DFT results

Q: What does r2SCAN ΔSCF on r2SCAN+rVV10 geometries give for a C atom (in a molecule with no bond to the surface; bonded to 3 C and Ir) of intact adsorbed (1,3-cyclohexadiene)(methylcyclopentadienyl)iridium on OH-terminated α-cristobalite SiO2(101) bearing 4.9 single Si–OH groups per square nanometer (adsorbed at a surface density of 0.61 × 10¹⁴ per cm²) (remark: its lab check passed, but had no case like this)?
A: The C 1s core ionization energy (relative to the vacuum level of the surface with no adsorbate, calibrated using one experimental peak) is 290.33 eV.

Task: estimate the r2SCAN ΔSCF on r2SCAN+rVV10 geometries result for a C atom (bonded to 3 H and C; C-C 1.49 Å) of intact adsorbed acetylacetone (enol) on bare diamond(100), with symmetric dimers (2×1) (coverage 0.99 per nm²) (remark: at best metastable, as a reacted form is lower).
Answer: C 1s core ionization energy (relative to the vacuum level of the surface with no adsorbate, calibrated using one experimental peak) 290.38 eV, C 1s core-level shift with respect to the substrate line -0.58 eV, initial-state C 1s chemical shift referenced to the substrate signal -1.75 eV and core-hole screening contribution to the C 1s BE shift relative to the substrate signal 1.17 eV

Q: What does PBEsol ΔSCF on r2SCAN+rVV10 geometries give for a C atom (bonded to 3 H and C; C-C 1.52 Å) of intact adsorbed ZnEt2 on pristine β-Si3N4(10-10) (adsorbed at a surface density of 0.76 × 10¹⁴ per cm²) (remark: its lab check passed, but had no case like this; at best metastable, as a reacted form is lower)?
A: The C 1s core ionization energy (relative to the vacuum level of the surface with no adsorbate, calibrated using one experimental peak) is 289.91 eV.

Q: What does HSE06 ΔSCF on r2SCAN+rVV10 geometries give for a C atom (bonded to 3 H and N; one of 4 alike) of intact adsorbed SiMe2(NMe2)2 on OH-terminated anatase TiO2(001) (4.7 terminal OH nm⁻²) (adsorbed at a surface density of 0.78 × 10¹⁴ per cm²) (remark: its lab check passed, but had no case like this; the real surface's full reconstruction is left out; at best metastable, as a reacted form is lower)?
A: The C 1s core ionization energy (relative to the vacuum level of the surface with no adsorbate, calibrated using one experimental peak) is 290.57 eV.

Q: What does HSE06 ΔSCF on r2SCAN+rVV10 geometries give for a C atom (bonded to 3 H and Si; one of 3 alike) of intact adsorbed SiHMe3 on amorphous Al2O3 surface with F at an areal density of 7.2 atoms/nm² (adsorbed at a surface density of 0.90 × 10¹⁴ per cm²) (remark: its lab check passed, but had no case like this; one small patch, and a learned potential made the glass; the surface is metastable, as it has a lower form)?
A: The C 1s core ionization energy (relative to the vacuum level of the surface with no adsorbate, calibrated using one experimental peak) is 290.36 eV.

Task: estimate the HSE06 ΔSCF on r2SCAN+rVV10 geometries result for a C atom (in C8H20N2OTa; bonded to 2 H, N and C; one of 2 alike) of the adsorbed product of the step O-Ta(NtBu)(NEt2)2* + H2O → O-Ta(NtBu)(NEt2)(OH)* + HNEt2 (earlier: Ta(NtBu)(NEt2)3 binds at O-H and loses NEt2 as HNEt2) on hydroxylated m-HfO2(-111) with terminal and bridging OH coverages of 2.3 and 2.3 nm⁻² (adsorbed at a surface density of 0.76 × 10¹⁴ per cm²) (remark: its lab check passed, but had no case like this; the product may have lower forms).
Answer: C 1s core ionization energy (relative to the vacuum level of the surface with no adsorbate, calibrated using one experimental peak) 291.05 eV

Q: What does r2SCAN ΔSCF on r2SCAN+rVV10 geometries give for a C atom (in C4H10AlO; bonded to H, O and 2 C) of the adsorbed product of the step O-H* + AlMe2(OiPr) → O-AlMe(OiPr)* + CH4 on hydroxylated w-ZnO(10-10), 3.0 OH_t + 3.0 OH_b + 3.0 H2O per nm² (adsorbed at a surface density of 0.75 × 10¹⁴ per cm²) (remark: its lab check passed, but had no case like this; the product may have lower forms)?
A: The C 1s core ionization energy (relative to the vacuum level of the surface with no adsorbate, calibrated using one experimental peak) is 290.94 eV.

Q: What does PBEsol ΔSCF on r2SCAN+rVV10 geometries give for a C atom (in a molecule with no bond to the surface; bonded to 3 H and N; one of 10 alike) of intact adsorbed Ta(NMe2)5 on (2×1)-reconstructed Si(100) surface with each dimer atom capped by one H (adsorbed at a surface density of 0.85 × 10¹⁴ per cm²) (remark: its lab check passed, but had no case like this)?
A: The C 1s core ionization energy (relative to the vacuum level of the surface with no adsorbate, calibrated using one experimental peak) is 289.69 eV.